Computed values

GGA-PBE run on Sn(001) surface [Cmce], 9.7-Å-thick slab finished: work function = 3.99 eV; vs measured: Sn (I41/amd): work function 4.38 eV (clean surface in vacuum)
GGA-PBEsol run on AlB2-type TiB2(11-20) surface, 7.5-Å-thick slab finished: work function = 4.67 eV; vs measured: TiB2 (P6/mmm): work function 3.95 eV (Richardson constant 35 A/cm2/K2, thermionic emission)